Simulation summary

r²SCAN run on Y4Rh9Ge5(10-14) [R-3m], outermost layer Y, subsurface Ge finished: work function = 4.07 eV
r2SCAN+rVV10 with HSE06 band edges run on CdIn4As4S [R3m], Cd vacancy defect (v(Cd)), at the defect's most favorable μ limit finished: formation energy with Fermi level at valence band top (charge 0) = 2.27 eV, formation energy with Fermi level at valence band top (charge -1) = 2.30 eV, formation energy with Fermi level at valence band top (charge -2) = 2.45 eV
r2SCAN+rVV10 run on Ag2SnSe2S(100) [Cmc21], outermost layer Se, subsurface Ag, from the bulk band edges finished: electron affinity = 5.27 eV
r2SCAN+rVV10 with HSE06 band edges run on 3R-molybdenum sulfide selenide [R3m], F at the S position (F(S)), at the defect's most favorable μ limit finished: formation energy with Fermi level in mid gap = 1.41 eV
r2SCAN+U+rVV10 run on titanium(III) oxychloride [Pmmn], neutral Cl vacancy defect (v(Cl)), Cl-rich growth conditions finished: formation energy = 4.25 eV
r2SCAN with HSE06 band edges run on Al2Si2O7 [C2/c], Si vacancy defect (v(Si)), at the defect's most favorable μ limit (remark: further charges may be stable) finished: formation energy with Fermi level at valence band top (charge -4) = 22.63 eV
HSE06 run on Ca2ZrSi4O12(010) [P21/m], outermost layer half a plane of CaZr, subsurface 2 O, from the bulk band edges finished: electron affinity = 0.16 eV
r2SCAN+rVV10 run on Hf0.257Zr0.743S2 [P-3m1], chemically disordered alloy finished: formation energy = -1.80 eV/atom